First-principles data

When orthorhombic NbAl3O6 [Cmcm, #63] (non-spin-polarized) is calculated with r2SCAN, the mass density is 4.52 g/cc and the E_coh is 6.50 eV per atom.

When La2VTe5 [Pbam] is calculated with r²SCAN+rVV10, the volume is 29.9 A^3/atom.

When tetragonal Mn2TiN [I4/mmm, #139] is calculated with r2SCAN, the mass density is 6.00 g/cc, the energy relative to the most stable decomposition products is 37 meV per atom, the E_coh is 4.92 eV per atom and the Fermi-level density of states is 0.55 per eV per atom.

We ran r²SCAN+rVV10 on triclinic Cd12Na2S15 [P1, #1] and found that its E_form is -0.77 eV per atom.

When Ba3Gd2O7 [I4/mmm] is calculated with r2SCAN (remark: the magnetic order is undecided), the magnetic moment is 1.00 μ_B/atom.

When tetragonal Ti(CO3)2 (titanium(IV) carbonate) [I-42d, #122] is calculated with r²SCAN+rVV10, the mass density is 2.61 g/cc, the energy relative to the most stable decomposition products is 144 meV per atom and the E_coh is 6.06 eV per atom.

When Cu3Fe8GeO16 [P-4m2] is calculated with r²SCAN+U, the elastic shear modulus is 59 GPa and the modulus of elasticity is 157 GPa.

When hexagonal TiZr6ScB16 [P6/mmm, #191] is calculated with r2SCAN, the mass density is 5.60 g/cc, the energy relative to the most stable decomposition products is 9 meV per atom, the E_coh is 6.96 eV per atom and the Fermi-level density of states is 0.09 per eV per atom.

We ran B3LYP on orthorhombic WIr2O6 [Pbcn, #60] and found that its volume is 11.1 A^3/atom.

We ran PBEsol on monoclinic Co4CrTi3Si4 [Pm, #6] and found that its volume is 12.3 A^3/atom.

When trigonal NiTiGe [P3m1, #156] is calculated with r2SCAN, the elastic shear modulus is 91 GPa and the modulus of elasticity is 230 GPa.

We ran r2SCAN on monoclinic Mo2SiO5 [P2_1/c, #14] and found that its volume is 10.4 A^3/atom.

When triclinic Bi2Ta2O [P1, #1] is calculated with r²SCAN+rVV10, the mass density is 11.41 g/cc, the energy relative to the most stable decomposition products is 79 meV per atom, the E_coh is 5.74 eV per atom and the Fermi-level density of states is 0.46 per eV per atom.

We ran HSEsol on cubic CsAlPO4F [P2_13, #198] and found that its calculated Eg^dir is 6.73 eV and its mass density is 3.08 g/cc.

We ran r²SCAN+rVV10 on rhombohedral MgTe (magnesium telluride) [R-3m, #166] and found that its magnetic moment is 0.00 μ_B/atom.

When PdB [P2/m] is calculated with r2SCAN, the magnetic moment is 0.00 μ_B/atom.